free-standing (001) slab of polar orthorhombic (Pca21) Hf0.5Zr0.5O2 with 8 cation layers, polar axis c, Hf and Zr in alternate planes, with 1 × (F⁻ added on the positive face and O replaced by F on the negative face) per 26 Å² cell by r2SCAN+rVV10 (remark: not checked against measurements) => mean cation Bader charge in cation layer 1 (counted from the polarization's positive face) 2.64 e, mean cation Bader charge in cation layer 2 (counted from the polarization's positive face) 2.67 e, mean cation Bader charge in cation layer 3 (counted from the polarization's positive face) 2.67 e, mean cation Bader charge in cation layer 4 (counted from the polarization's positive face) 2.67 e, mean cation Bader charge in cation layer 5 (counted from the polarization's positive face) 2.67 e, mean cation Bader charge in cation layer 6 (counted from the polarization's positive face) 2.67 e
a free-standing (111) film of 3 cation layers cut from non-polar orthorhombic (Pbcn) HfO2, indexed on a 4.9 × 5.7 × 5.2 Å cell, bare by r2SCAN+rVV10 (remark: not checked against measurements; it may have no barrier to the lower form; only metastable) => mean cation Bader charge in cation layer 1 (counted from the surface, mean of both faces) 2.61 e, mean cation Bader charge in cation layer 2 (counted from the surface, mean of both faces) 2.66 e
free-standing (001) slab of polar orthorhombic (Pca21) ZrO2 with 8 cation layers, polar axis c, with 2 H2O taken up on each face per 27 Å² cell, faces named by its polarization as cut by r2SCAN+rVV10 (remark: not checked against measurements; the film left that phase as it relaxed, and what it became depends on the search) => mean cation Bader charge in cation layer 1 (counted from the polarization's positive face) 2.70 e, mean cation Bader charge in cation layer 2 (counted from the polarization's positive face) 2.68 e, mean cation Bader charge in cation layer 3 (counted from the polarization's positive face) 2.67 e, mean cation Bader charge in cation layer 4 (counted from the polarization's positive face) 2.67 e, mean cation Bader charge in cation layer 5 (counted from the polarization's positive face) 2.67 e, mean cation Bader charge in cation layer 6 (counted from the polarization's positive face) 2.67 e